| Formula | Space group | Theory | Formation energy [eV/atom] | lab value |
|---|---|---|---|---|
| ScAgBa2O4 | P4/mmm | DFT-r2SCAN | -2.71 | - |
| CsMnHP3O10 | C2 | r²SCAN+U | -2.33 | - |
| IrYBa3O6 | R-3c | DFT-r2SCAN | -2.71 | - |
| Zn2NBr | Pna2_1 | DFT-r2SCAN | -0.52 | - |
| CuBa2O2Cl | R-3m | DFT-r2SCAN | -2.36 | - |
| BiCeOS2 | P4/nmm | r²SCAN+rVV10 | -1.95 | - |
| full-Heusler HfFe2Si | - | DFT-r2SCAN | -0.33 | - |
| CuBaO2 | Cmcm | DFT-r2SCAN | -1.86 | - |
| covellite CuS | P63/mmc | DFT-r2SCAN | -0.28 | formation enthalpy -53 kJ/mol (hexagonal) |
| AlYTe3 | Ama2 | r²SCAN+rVV10 | -1.07 | - |
| Al2CS | P-4m2 | DFT-r2SCAN | -0.67 | - |
| Cd2OS | Cmc2_1 | DFT-r2SCAN | -0.94 | - |